First-principles data

[HSE06] CaAgTaS₄ (#63), substitutional Na impurity at the Ca site, 1 of 4 replaced (remark: doubtful: it includes the strain energy of another functional's geometry): substitution energy E_sub = 3.62 eV
[MACE-MPA-0 (machine-learned potential)] GeBiTe₃ (#2), substitutional Al impurity at the Ge site, 1 of 6 replaced: substitution energy E_sub = -0.63 eV
[r2SCAN+rVV10] HfTiSe₃Te (#11), substitutional Bi impurity at the Ti site, 1 of 4 replaced (remark: doubtful: it includes the strain energy of another functional's geometry): substitution energy E_sub = 3.21 eV
[PET-OMat-S (machine-learned potential)] BaNiCu₂ (#166), substitutional Pd impurity at the Cu site, 1 of 16 replaced: substitution energy E_sub = -0.67 eV
[PET-MAD-S 1.6 (machine-learned potential)] inverse perovskite Ca₃SnO, substitutional Te impurity at the Sn site, 1 of 7 replaced: substitution energy E_sub = -0.66 eV
[r2SCAN+SOC] Pd₅Sn₂ (#15), substitutional Bi impurity at the Sn site, 1 of 8 replaced (remark: doubtful: it includes the strain energy of another functional's geometry): substitution energy E_sub = 1.07 eV
[MACE-MPA-0 (machine-learned potential)] Y₃Ag₂Al (#123), substitutional Pb impurity at the Ag site, 1 of 8 replaced: substitution energy E_sub = -0.25 eV
[PBEsol] Mg3Cd3S2Se4 (P3m1), As substituting for S (next to 4 Mg), 1 in 8: substitution energy E_sub = 3.26 eV